the reaction cyclo[CH(O)CHCHCHCH]* → (Cp)* + O* on Rh(111) precovered with 9.9 O per nm² (1.01 nm² cell) was studied in harmonic transition-state theory on optB88-vdW//rev-vdW-DF2 (remark: the same calculation in rev-vdW-DF2 missed its lab check on clean surfaces' barriers; the layer rearranges into a higher form than its reference, and a lower one may exist; the search may have missed a lower arrangement of the layer), where its lg(k_fwd/s⁻¹) at 200 °C equals 1.5, its lg(k_fwd/s⁻¹) at 300 °C equals 3.7, its lg(k_fwd/s⁻¹) at 400 °C equals 5.2 and its log10(k_rev/s⁻¹) at 300 °C, per site at unit coverages equals 1.6.
the reaction Ir(CH3C(O)CC(CH3)O)(acac)2* → Ir(acac)2* + CH3C(O)CC(CH3)O* on Ir(211) (acac: acetylacetonate) was studied in harmonic transition-state theory on RPBE//rev-vdW-DF2 (remark: the barrier may be too low, as DFT didn't follow the whole path), where its lg(k_fwd/s⁻¹) at 200 °C equals 10.1, its lg(k_fwd/s⁻¹) at 300 °C equals 10.6, its lg(k_fwd/s⁻¹) at 400 °C equals 11.0 and its log10(k_rev/s⁻¹) at 300 °C, per site at unit coverages equals -13.4.